First-principles data

1. gas-phase reaction Ir(CH2CHCHCH2)Cp → Ir(CH2CHCHCH)Cp + H: PBE0-D3(BJ) (remark: not checked against measurements) heat of reaction, ΔH, at 298 K 401.0 kJ mol⁻¹, ΔS at 298 K and 1 bar 128 J/(mol K)
2. InGaZnO4 (IGZO) in P2/m, complex of a Si substitutional on Ga and a Ga monovacancy (Si_Ga–V_Ga), Ga and Zn ordered in rows, charge -2, C1 symmetry, local vibrational mode: the highest of 4, mainly a stretch of O-Si: PBEsol at r2SCAN's lattice (remark: its lab check passed, but had no case like this) harmonic frequency ω 943 cm-1